DFT results

formula & system & method & remark & thermal resistivity increment ΔW (300 K) [m K/kW] \\
\hline
beta-silicon nitride & substitutional Pt impurity at the Si site, charge -4, Pt relaxed off the site, no free-carrier scattering, 1e20 defects/cm³, averaged over directions & PBEsol (partly with r2SCAN force constants) + T-matrix and Boltzmann transport & the same calculation in r2SCAN missed its lab check on dopants that give free carriers; the defect's scattering is probably a little low; this method makes the pure crystal's conductivity far too high & 21 \\